Formula & Case & Theory & Remark & Result \\
\hline
amorphous SiO2 with 4.1 OH per nm² & p-toluidine adsorbed, 1.45 nm² cell, gas at 10 Pa & transition-state theory on ωB97M-V//r²SCAN+rVV10 & not checked against measurements; one patch of a glass that a learned potential made; the slab has a lower form & lg θ$_{eq}$ for molecular adsorption at 250 °C, with no reactions considered -3.8 \\
amorphous Al$_2$O$_3$ with 7.2×10¹⁴ OH/cm² & MoO2Cl2 adsorbed on a full inhibitor layer of acetic acid (bound by AcOH + OH* → C2H3O2* + H2O; 5.4 per nm²), less one molecule per cell,, lateral cell area 1.11 nm², under 10 Pa of gas & transition-state theory on HSE06-D3(BJ)//r²SCAN+rVV10 & not checked against measurements; one patch of a glass that a learned potential made; the reference layer relaxed to a lower form; the slab has a lower form; with estimated vibrations & lg θ$_{eq}$ for molecular adsorption at 400 °C, with no reactions considered -4.5 \\
a-Si$_3$N$_4$ surface bearing 4.3 NH$_2$ groups and 4.3 NH groups per nm² & bis(ethylcyclopentadienyl)ruthenium adsorbed on a full inhibitor layer of hexafluoroacetylacetone (enol) (bound by Hhfac + NH2* → C5HO2F6* + NH3; 1.7 per nm²), lateral cell area 1.16 nm², under 10 Pa of gas & transition-state theory on r²SCAN+rVV10 & not checked against measurements; one patch of a glass that a learned potential made; the slab has a lower form; with estimated vibrations & lg θ$_{eq}$ for molecular adsorption at 250 °C, with no reactions considered -8.3 \\
bare W(110) & isopropoxodimethylaluminium adsorbed on a full inhibitor layer of aniline (bound by aniline → C6H6N* + ½ H2; 2.0 per nm²), 1.48 nm² cell, gas at 10 Pa & transition-state theory on r²SCAN+rVV10 & not checked against measurements; with estimated vibrations & lg θ$_{eq}$ for molecular adsorption at 250 °C, with no reactions considered 0.0 \\
Ru(0001) (clean surface) & (1-ethyl-1,4-cyclohexadiene)(ethylbenzene)ruthenium adsorbed on a full inhibitor layer of bis(dimethylamino)dimethylsilane (bound by SiMe2(NMe2)2 → SiC6H17N2* + ½ H2; 1.9 per nm²), lateral cell area 1.57 nm², under 10 Pa of gas & transition-state theory on r²SCAN+rVV10 & not checked against measurements; with estimated vibrations & lg θ$_{eq}$ for molecular adsorption at 250 °C, with no reactions considered -8.6 \\